formula & space group & functional & remark & onset of direct absorption at 1 per μm [eV] & computed onset above band gap [eV] & onset of direct absorption at 10 per μm [eV] & direct absorption at 589 nm [per μm] & efficiency of an ideal solar cell 0.5 μm thick by direct absorption [%] \\
\hline
Ge$_{2}$Br$_{3}$Cl & C2/m, no. 12 & r²SCAN+rVV10 shifted to the HSE06 gap & - & 3.34 & 0.38 & 4.07 & 0.00 & 2.6 \\
CuZnPtO4 & Imma & r²SCAN shifted to the HSE06 gap & - & 2.94 & 0.07 & 3.07 & 0.00 & 5.2 \\
Cs$_{2}$SrP$_{2}$O$_{6}$ & R-3m, no. 166 & r²SCAN shifted to the HSE06 gap & - & 7.04 & 0.67 & 7.23 & 0.00 & 0.0 \\
CaHf$_{7}$O$_{15}$ & P-1, no. 2 & r²SCAN shifted to the HSE06 gap & - & 5.88 & 0.18 & 6.46 & 0.00 & 0.0 \\
BaSrOSe & Pca21 & r²SCAN+rVV10 shifted to the HSE06 gap & - & 3.46 & 0.28 & 4.01 & 0.00 & 1.9 \\
Rb$_{2}$BaNpO$_{5}$ & Immm, no. 71 & r²SCAN shifted to the HSE06 gap & - & 4.93 & 0.90 & 5.05 & 0.00 & 0.0 \\
PaTeClO$_{6}$ & Imma, no. 74 & r²SCAN shifted to the HSE06 gap & - & 4.20 & 0.74 & 4.80 & 0.00 & 0.1 \\
C$_{12}$H$_{24}$CuN$_{10}$O$_{8}$ & P-1, no. 2 & r²SCAN+rVV10 shifted to the HSE06 gap & - & 5.27 & 1.04 & 5.87 & 0.00 & 0.0 \\
CsKI2 & R-3m & r²SCAN shifted to the HSE06 gap + spin-orbit coupling & - & 4.66 & 0.03 & 5.32 & 0.00 & 0.0 \\
LiSc(CN$_{2}$)$_{2}$ & Pbcn, no. 60 & r²SCAN shifted to the HSE06 gap & - & 4.28 & 0.11 & 4.60 & 0.00 & 0.0 \\
Rb$_{3}$Mg$_{2}$SnF$_{9}$ & P-3m1, no. 164 & r²SCAN shifted to the HSE06 gap & - & 5.65 & 0.06 & 5.65 & 0.00 & 0.0 \\
Li$_{2}$BeH$_{4}$ & I-42m, no. 121 & r²SCAN shifted to the HSE06 gap & - & 6.73 & 1.49 & 6.84 & 0.00 & 0.0 \\
CsCaErBr$_{6}$ & P312, no. 149 & r²SCAN+rVV10 shifted to the HSE06 gap & 4f levels left out & 6.09 & 0.05 & 6.18 & 0.00 & 0.0 \\
Li2B10H10 & P6422 & r²SCAN shifted to the HSE06 gap & - & 6.10 & 0.09 & 6.19 & 0.00 & 0.0 \\
CsAgP$_{2}$O$_{6}$ & P2$_{1}$/c, no. 14 & r²SCAN shifted to the HSE06 gap & - & 5.82 & 1.05 & 7.94 & 0.00 & 0.0 \\
Tl$_{3}$Cd$_{2}$NiF$_{9}$ & P-3m1, no. 164 & r²SCAN+U shifted to the HSE06 gap & - & 5.14 & 0.26 & 5.28 & 0.00 & 0.0 \\